{"compound": "aqueous cleavage of the Si-N bond of Si(NH2)3-N(SiH3)2 (a cluster model of silicon nitride) by NH2OH (by its O)", "system": "with 3 extra explicit water molecules and 1 M etchant, via an associative route", "method": "ωB97M-V/C-PCM//B3LYP-D4", "remark": "this method missed its lab check", "Gibbs energy of the third intermediate relative to the separated reactants (adduct, 25 °C) [kJ/mol]": 11.5, "Gibbs energy of the fourth transition state relative to the separated reactants (Si-N breaks, 25 °C) [kJ/mol]": 73.1, "Gibbs energy of the product complex relative to the separated reactants (25 °C) [kJ/mol]": -13.2}
{"compound": "reaction of Si(OSiH3)(OH)2–OSiH3 (model compound for SiO2) with HF and the H3O⁺ ion that cleaves the Si–O linkage in water", "system": "explicit solvation by 3 extra waters, 1 molar etchant in preassociated form, associative channel", "method": "r2SCAN-D4/SMD//B3LYP-D4", "remark": "this method missed its lab check", "Gibbs energy of the third intermediate relative to the separated reactants (adduct, 25 °C) [kJ/mol]": 41.0, "Gibbs energy of the fourth transition state relative to the separated reactants (Si-O breaks, 25 °C) [kJ/mol]": 44.2, "Gibbs energy of the product complex relative to the separated reactants (25 °C) [kJ/mol]": 18.6}
{"compound": "reaction In(OH)2(H2O)-PH2 + CH3COOH (aq, In-P cleavage, InP cluster model)", "system": "3 additional explicit water molecules, 1 M etchant, pathway in which the metal first binds the incoming group", "method": "LC-ωPBE-D3(BJ)/SMD//B3LYP-D4", "remark": "this method missed its lab check; includes the metal's uptake of water; the metal may hold too few waters", "Gibbs energy of the third intermediate relative to the separated reactants (with the bond whole and a new group other than water on the metal, 25 °C) [kJ/mol]": -11.8, "Gibbs energy of the product complex relative to the separated reactants (25 °C) [kJ/mol]": -4.8}
{"compound": "cleavage of the Si-N bond in Si(NH2)F2-NHSiH3 (a Si3N4 model cluster) by aqueous F⁻", "system": "with 3 extra explicit water molecules and 1 M etchant, via an associative route", "method": "r2SCAN-D4/SMD//B3LYP-D4", "remark": "this method missed its lab check", "Gibbs energy of the third intermediate relative to the separated reactants (adduct, 25 °C) [kJ/mol]": -23.6, "Gibbs energy of the fourth transition state relative to the separated reactants (Si-F forms, 25 °C) [kJ/mol]": 11.3, "Gibbs energy of the fourth intermediate relative to the separated reactants (adduct, 25 °C) [kJ/mol]": -23.7, "Gibbs energy of the fifth intermediate relative to the separated reactants (adduct, 25 °C) [kJ/mol]": -3.7, "Gibbs energy of the sixth transition state relative to the separated reactants (H transfer, 25 °C) [kJ/mol]": 0.1, "Gibbs energy of the sixth intermediate relative to the separated reactants (adduct, 25 °C) [kJ/mol]": 5.3}
{"compound": "H3PO4-mediated Si–N bond hydrolysis in Si(CH3)(NH2)2–NHSiH3 (SiCN cluster model) in water", "system": "with 3 extra explicit water molecules and 1 M etchant, via an associative route", "method": "ωB97M-V/SMD//B3LYP-D4", "remark": "this method missed its lab check", "Gibbs energy of the third intermediate relative to the separated reactants (adduct, 25 °C) [kJ/mol]": -21.6, "Gibbs energy of the fourth transition state relative to the separated reactants (Si-N breaks, 25 °C) [kJ/mol]": -8.0, "Gibbs energy of the product complex relative to the separated reactants (25 °C) [kJ/mol]": -80.8}
{"compound": "bond-cleaving attack of HF, accompanied by AcOH, on the Si–N bond of the Si3N4 cluster model SiF3-NHSiH3 in water", "system": "explicit solvation by 3 extra waters, 1 molar etchant in preassociated form, associative channel", "method": "ωB97M-V/SMD//B3LYP-D4", "remark": "this method missed its lab check", "Gibbs energy of the third intermediate relative to the separated reactants (adduct, 25 °C) [kJ/mol]": -57.7, "Gibbs energy of the fourth transition state relative to the separated reactants (Si-N breaks and H transfer, 25 °C) [kJ/mol]": -14.9, "Gibbs energy of the product complex relative to the separated reactants (25 °C) [kJ/mol]": -63.9}
{"compound": "the aqueous cleavage of the Si-N bond of Si(NH2)2F-NHSiH3 (a cluster model of silicon nitride) by F⁻", "system": "2 further explicit waters, etchant at 1 mol/L, associative path", "method": "PBE0-D3(BJ)/SMD//B3LYP-D4", "remark": "this method missed its lab check", "Gibbs energy of the third intermediate relative to the separated reactants (adduct, 25 °C) [kJ/mol]": 22.6, "Gibbs energy of the fourth intermediate relative to the separated reactants (adduct, 25 °C) [kJ/mol]": 57.2, "Gibbs energy of the fifth transition state relative to the separated reactants (Si-N breaks and H transfer, 25 °C) [kJ/mol]": 60.2, "Gibbs energy of the product complex relative to the separated reactants (25 °C) [kJ/mol]": -17.3}
{"compound": "NH3 attack on a Ge(OH)3-OSiH3 cluster representing oxidized SiGe with Ge–O bond rupture in aqueous medium", "system": "with 3 extra explicit water molecules and 1 M etchant, via an associative route", "method": "ωB97M-V/C-PCM//B3LYP-D4", "remark": "this method missed its lab check", "Gibbs energy of the third intermediate relative to the separated reactants (adduct, 25 °C) [kJ/mol]": 50.1, "Gibbs energy of the product complex relative to the separated reactants (25 °C) [kJ/mol]": 24.0}
{"compound": "aqueous-phase hydrolysis of the Si-N linkage by H3O⁺ in the Si(NH2)3-NHSi(CH3)3 cluster representing SiCN", "system": "with 3 extra explicit water molecules and 1 M etchant, via an associative route", "method": "PBE0-D3(BJ)/SMD//B3LYP-D4", "remark": "this method missed its lab check", "Gibbs energy of the third intermediate relative to the separated reactants (adduct, 25 °C) [kJ/mol]": -87.9, "Gibbs energy of the fourth intermediate relative to the separated reactants (adduct, 25 °C) [kJ/mol]": -42.4, "Gibbs energy of the fifth transition state relative to the separated reactants (H transfer, 25 °C) [kJ/mol]": -39.0, "Gibbs energy of the fifth intermediate relative to the separated reactants (adduct, 25 °C) [kJ/mol]": -65.0, "Gibbs energy of the product complex relative to the separated reactants (25 °C) [kJ/mol]": -119.7}
{"compound": "aqueous-phase Si–N bond breaking by HCl in silicon nitride modeled by the Si(NH2)2F-NHSiH3 cluster", "system": "explicit solvation by 3 extra waters, 1 molar etchant in preassociated form, associative channel", "method": "ωB97M-V/C-PCM//B3LYP-D4", "remark": "this method missed its lab check", "Gibbs energy of the third intermediate relative to the separated reactants (adduct, 25 °C) [kJ/mol]": -66.0, "Gibbs energy of the fourth transition state relative to the separated reactants (Si-Cl forms, 25 °C) [kJ/mol]": 2.8, "Gibbs energy of the fourth intermediate relative to the separated reactants (adduct, 25 °C) [kJ/mol]": -12.1, "Gibbs energy of the fifth transition state relative to the separated reactants (Si-N breaks, 25 °C) [kJ/mol]": 9.2, "Gibbs energy of the product complex relative to the separated reactants (25 °C) [kJ/mol]": -40.2}
{"compound": "aqueous reaction of the HF2⁻ ion with Hf(OH)3–OSi(OH)3 (a molecular model of hafnium silicate) to cleave the Hf–O linkage", "system": "3 additional explicit water molecules, 1 M etchant, pathway in which the metal first binds the incoming group", "method": "LC-ωPBE-D3(BJ)/SMD//B3LYP-D4", "remark": "this method missed its lab check; includes the metal's uptake of water; the metal may hold too few waters; forms with a further bridge, which can be much lower, were left out", "Gibbs energy of the third intermediate relative to the separated reactants (with the bond whole and a new group other than water on the metal, 25 °C) [kJ/mol]": -83.6, "Gibbs energy of the product complex relative to the separated reactants (25 °C) [kJ/mol]": -90.4}
{"compound": "aqueous cleavage of the Si-Si bond of Si(OSiH3)3-SiH3 (a cluster model of silicon under its native oxide) by water", "system": "neat H₂O, associative path, 3 added explicit H₂O", "method": "r2SCAN-D4/SMD//B3LYP-D4", "remark": "this method missed its lab check", "Gibbs energy of the third intermediate relative to the separated reactants (with the bond broken and a new group on the center, 25 °C) [kJ/mol]": 71.5, "Gibbs energy of the product complex relative to the separated reactants (25 °C) [kJ/mol]": -91.9}
{"compound": "Si–O bond-breaking reaction of Si(OH)F2-OSiH3 (SiO2 cluster model) in water with NH2OH as the O-nucleophile", "system": "with 3 extra explicit water molecules and 1 M etchant, via an associative route", "method": "ωB97M-V/SMD//B3LYP-D4", "remark": "this method missed its lab check", "Gibbs energy of the third intermediate relative to the separated reactants (adduct, 25 °C) [kJ/mol]": 44.8, "Gibbs energy of the fourth transition state relative to the separated reactants (Si-O breaks, 25 °C) [kJ/mol]": 45.3, "Gibbs energy of the product complex relative to the separated reactants (25 °C) [kJ/mol]": 8.1}
{"compound": "Si-O bond breaking by HF(aq) in SiO2 modeled as a Si(OSiH3)F2-OSiH3 cluster", "system": "with 6 extra explicit water molecules and 1 M etchant, via an associative route", "method": "r2SCAN-D4/SMD//B3LYP-D4", "remark": "this method missed its lab check", "Gibbs energy of the third intermediate relative to the separated reactants (adduct, 25 °C) [kJ/mol]": 23.8, "Gibbs energy of the fourth transition state relative to the separated reactants (Si-O breaks, 25 °C) [kJ/mol]": 35.7, "Gibbs energy of the product complex relative to the separated reactants (25 °C) [kJ/mol]": 18.2}
{"compound": "the aqueous cleavage of the Ti-O bond of Ti(OH)3-OSi(OH)3 (a cluster model of a silicate of Ti) by HF2⁻", "system": "3 further explicit waters, etchant at 1 mol/L, a path on which the metal first binds the new group", "method": "r2SCAN-D4/SMD//B3LYP-D4", "remark": "this method missed its lab check; includes the metal's uptake of water; the metal may hold too few waters; forms with a further bridge, which can be much lower, were left out", "Gibbs energy of the third intermediate relative to the separated reactants (with the bond whole and a new group other than water on the metal, 25 °C) [kJ/mol]": -38.4, "Gibbs energy of the fourth transition state relative to the separated reactants (Ti-O breaks, 25 °C) [kJ/mol]": -32.0, "Gibbs energy of the product complex relative to the separated reactants (25 °C) [kJ/mol]": -46.9}